Simulation summary

optB86b-vdW on r2SCAN geometries predicts that Sc diffusion via vacancies in V2AlC in P63/mmc, #194 (Al-site substitutional–vacancy pair, vacancy also on the Al site) (remark: the same calculation in r2SCAN missed its lab check; an upper bound; diffusion in real samples may be far faster) has an activation energy of diffusion with equilibrium vacancies (against bulk Al) of 3.72 eV.
G0W0@ωB97X-D3(BJ)//ωB97X-D3(BJ) predicts that gaseous SnEt2Cl2 (name: dichlorodiethyltin) (remark: not checked against measurements) has a binding energy of occupied level 14 (counted from the highest, with levels of like energy grouped) of 20.7 eV, a binding energy of occupied level 15 (counted from the highest, with levels of like energy grouped) of 24.1 eV, a binding energy of occupied level 16 (counted from the highest, with levels of like energy grouped) of 24.4 eV and a binding energy of occupied level 17 (counted from the highest, with levels of like energy grouped) of 24.7 eV.
rev-vdW-DF2 gives atomic H on O-precovered Rh(211) (5.6 O/nm²) (slab cell with a surface area of 1.07 nm²) (remark: the search may have missed a lower arrangement of the layer) a net Bader charge on the adsorbate of -0.11 e, a work function change on adsorption of 0.03 eV and a highest harmonic wavenumber of the adsorbate of 1346 cm-1.
r2SCAN ΔSCF on r2SCAN+rVV10 geometries gives a C atom (in C4H12N2Zr; bonded to 3 H and N; one of 4 alike) of the adsorbed product of the step O-H* + O-Zr(NMe2)3* → (O)2Zr(NMe2)2* + HNMe2 (earlier: Zr(NMe2)4 binds at O-H and loses NMe2 as HNMe2) on amorphous InGaZnO4 bearing 6.9 OH groups per square nanometer (surface concentration Γ = 0.86 nm⁻²) (remark: not checked against measurements; one small patch, and a learned potential made the glass; the surface is metastable, as it has a lower form; the product may have lower forms) a core-level C 1s binding-energy shift (relative to C bonded to 3 H and N in gaseous Zr(NMe2)4, a mean over 8 such atoms) of -0.81 eV, an initial-state part of the C 1s shift (relative to C bonded to 3 H and N in gaseous Zr(NMe2)4, a mean over 8 such atoms) of 0.07 eV and a final-state (screening) part of the C 1s shift (relative to C bonded to 3 H and N in gaseous Zr(NMe2)4, a mean over 8 such atoms) of -0.88 eV.
r²SCAN predicts that Au replacing Zr in m-ZrO2 (net spin moment: 0 μB for charge -1, 1 μB for charge -2) (remark: the host also self-traps holes; such values missed their lab check) has an emission width at 0 K (hole capture at charge -2) of 0.55 eV.
HSE06 gives O at an interstitial site in amorphous In-Ga-Zn oxide (In:Ga:Zn = 2:1:2 at. ratio) (mean over 3 sites with 2 In + 1 Ga around the defect's anion, Fermi level at the conduction band minimum, against ½O2) (remark: a learned potential made the glass; not checked against measurements, and a related check on crystals missed) a formation energy (charge -2) of -0.56 eV.
r²SCAN predicts that the N–H complex (N_O–H_i) in ferroelectric orthorhombic HfO2 (charge +2, at a 3-fold site of O, C1 symmetry, atom: the defect's N, with 1 H, 1 O and 2 Hf as neighbours) has an on-site force constant (stiffest axis, with all other atoms held) of 50.1 eV/Å², an on-site force constant (middle axis, with all other atoms held) of 27.4 eV/Å² and an on-site force constant (softest axis, with all other atoms held) of 19.3 eV/Å².
r2SCAN on r2SCAN+rVV10 geometries gives the reaction Se-Se + H2S → Se-SH + H-Se of one molecule with one Se-Se bond in amorphous phase of GeSe2 (at a representative 2.35 Å bond whose attacked Se binds 1 Se and 1 Ge and whose leaving Se binds 1 Se and 1 Ge at 94° to the bond) (remark: not checked against measurements; a learned potential made the glass) an energy of the molecule beside the bond before it reacts (relative to the free gas and the empty glass) of -0.02 eV.